Calculated properties

Formula & Space group & Method & Remark & Result & experiment \\
\hline
tetragonal VIr & I4$_{1}$/amd, no. 141 & HSE06 & - & density of states within about 0.2 eV of the Fermi level 0.543 states/eV per atom; mean Fermi velocity 4.260 10⁵ m/s & - \\
orthorhombic Co$_{2}$C & Pnnm, no. 58 & HSE06 & doubtful: it includes the strain energy of another functional's geometry & formation energy 0.60 eV/atom & formation enthalpy = 16.8 kJ/mol, or 0.058 eV/atom (298 K) \\